* dissociation of adsorbed CHC to adsorbed CH and C on the Ru(0001) surface with atomic oxygen preadsorbed at a coverage of 3.9 nm⁻², lateral cell area: 1.02 nm²: RPBE//rev-vdW-DF2 intrinsic activation energy of the surface step, from the adsorbed reactant 1.23 eV, reverse Ea relative to isolated adsorbed products 0.93 eV, ΔΔE_TS (covered − clean, each vs. gas phase) 0.85 eV
* decomposition of surface-bound CH3C(CH2)CH3 to surface-bound CH3C(CH2)CH2 and hydrogen adatom on Mo(110): rev-vdW-DF2 (remark: this method missed its lab check) intrinsic activation energy of the surface step, from the adsorbed reactant 0.41 eV, transition-state energy relative to the gas-phase reactant -1.19 eV
* reaction Al(C2H5)* → Al* + C2H5* on Al-terminated RuAl(100): RPBE//rev-vdW-DF2 intrinsic activation energy of the surface step, from the adsorbed reactant 0.20 eV
* the reaction HCN* → CN* + H* on Rh(111): rev-vdW-DF2 (remark: this method missed its lab check) intrinsic activation energy of the surface step, from the adsorbed reactant 0.84 eV, transition-state energy relative to the gas-phase reactant -0.70 eV
* reaction Pt(cyclo[CH2CH2CHCHCH2CHCHCH])(CH3)2* → Pt(CH3)2* + cyclo[CH2CH2CHCHCH2CHCHCH]* on Si-terminated PtSi(011) (axes b < a < c): rev-vdW-DF2 (remark: this method missed its lab check; the saddle is mainly another motion than the bond's breaking) intrinsic activation energy of the surface step, from the adsorbed reactant 1.04 eV
* loss of one H atom from adsorbed CH2OH to the Al/Ir-terminated IrAl(110) surface, leaving HCHO* and H*: optB88-vdW//rev-vdW-DF2 (remark: the same calculation in rev-vdW-DF2 missed its lab check) intrinsic activation energy of the surface step, from the adsorbed reactant 0.49 eV
* decomposition of surface-bound CHCCHC to surface-bound CCHCC and hydrogen adatom on Ir(211): RPBE//rev-vdW-DF2 intrinsic activation energy of the surface step, from the adsorbed reactant 1.13 eV
* the reaction HCN* → CH* + N* on Si-terminated hexagonal MoSi2(10-11): RPBE//rev-vdW-DF2 (remark: a much lower path may exist) intrinsic activation energy of the surface step, from the adsorbed reactant 1.57 eV, transition-state energy relative to the gas-phase reactant 0.41 eV
* reaction Ti(CH3CH(CH3)O)(CH3C(CH3)O)* → Ti(CH3CH(CH3)O)* + CH3C(CH3)O* on Si-terminated C49-TiSi2(021) (axes a < c < b): RPBE//rev-vdW-DF2 (remark: the surface itself rearranges) intrinsic activation energy of the surface step, from the adsorbed reactant 0.97 eV
* the reaction SiH3Cl* → SiH3* + Cl* on Si-terminated Mo3Si(110): r2SCAN+rVV10//rev-vdW-DF2 (remark: the same calculation in rev-vdW-DF2 missed its lab check) intrinsic activation energy of the surface step, from the adsorbed reactant 0.23 eV, transition-state energy relative to the gas-phase reactant -1.46 eV
* AlBr3(ads) → AlBr2(ads) + Br(ads) on Al-terminated Al3Ta(110): RPBE//rev-vdW-DF2 intrinsic activation energy of the surface step, from the adsorbed reactant 0.28 eV, transition-state energy relative to the gas-phase reactant -1.19 eV
* decomposition of surface-bound CH3N(CH2)NH2 to surface-bound CH3N(CH)NH2 and hydrogen adatom on Ni(111): optB88-vdW//rev-vdW-DF2 (remark: the same calculation in rev-vdW-DF2 missed its lab check) intrinsic activation energy of the surface step, from the adsorbed reactant 0.69 eV
* decomposition of surface-bound cyclo[CH(SiCl2)CHCHCHCH] to surface cyclopentadienyl and surface SiCl2 on NiSi2(111) terminated by Si: r2SCAN+rVV10//rev-vdW-DF2 (remark: the same calculation in rev-vdW-DF2 missed its lab check; a much lower path may exist) intrinsic activation energy of the surface step, from the adsorbed reactant 1.71 eV
* the reaction NH2NH* → NH2* + NH* on N-terminated ε-TaN(10-11): r2SCAN+rVV10//rev-vdW-DF2 (remark: the same calculation in rev-vdW-DF2 missed its lab check) intrinsic activation energy of the surface step, from the adsorbed reactant 0.36 eV
* reaction Rh(acac)(CO)2* → Rh(CO)2* + acac* on Si-terminated MnP-type RhSi(011) (axes b < a < c), acac: acetylacetonate: RPBE//rev-vdW-DF2 (remark: the top lies below the separated reactants or products) intrinsic activation energy of the surface step, from the adsorbed reactant -0.02 eV, transition-state energy relative to the gas-phase reactant -0.93 eV